DFT results

## InBi2Te4 (R-3m)
r²SCAN+D3(BJ) results
calculated Eg: 0.00 eV

## Pb3SnTe2Se2 (C2/m, #12)
GW (G0W0@r²SCAN) results
calculated Eg: 0.51 eV

## Ta8Au(001) surface (I4/mmm, #139), 6.8-Å-thick slab
DFT (PBEsol) results
calculated Eg: 0.00 eV

## BaPd2Sn2 (P4/nmm), (100) surface, 4.7 Å film
r2SCAN meta-GGA results
calculated Eg: 0.00 eV

## Sc2AgZn (Pmma, #51)
DFT (PBEsol) results
calculated Eg: 0.00 eV

## Cu2SiSe3(010) surface (Imm2, #44), 11.5-Å-thick slab
DFT-LDA results
calculated Eg: 0.00 eV

## Ni2Si, (100)-cut slab, about 8 Å thick, with platinum in place of the outermost nickel
HSE06 hybrid DFT results
calculated Eg: 0.00 eV

## Fe2Ge(001) surface (I4/mmm, #139), 11.6-Å-thick slab
r²SCAN+rVV10 results
calculated Eg: 0.00 eV

## ScHfRhCo(110) surface (F-43m, #216), 11.2-Å-thick slab
HSE06 hybrid DFT results
calculated Eg: 0.00 eV

## Rb2AgRhCl6 (Fm-3m), (110) surface, 10.5 Å film
HSE06 hybrid DFT results
calculated Eg: 1.65 eV

## Ti4Nb2Mo, (001) film, about 12 Å thick ({11-20} on the underlying hexagonal axes), with Cr for the outermost Nb
HSE06 hybrid DFT results
calculated Eg: 0.00 eV

## CdAl4As4Se (R3m), (11-20) surface, 8.1 Å film
N12-SX results
calculated Eg: 2.01 eV